Calculated properties

With PET-OMAD-S (machine-learned potential), we obtain for B1 lithium hydride a bulk modulus of 37 GPa. In experiments on LiH (Fm-3m), the bulk modulus is 35.7 GPa (NaCl structure).

Calculations on Ti2CuGa [I4/mmm] with DFT-PBEsol yield a bulk modulus of 137 GPa.